Calculated properties

Ti2PdNi3Al2 [P-4m2, #115], sheared by +1.5% between the [001] and [100] axes; PET-OMat-S (machine-learned potential) (remark: without LO-TO splitting); highest phonon wavenumber at q = 0 (without LO–TO splitting) 329 cm-1
ordered Al0.5Ga0.5N [R-3m, #166]; DFT-PBEsol (remark: without LO-TO splitting); highest phonon wavenumber at q = 0 (without LO–TO splitting) 684 cm-1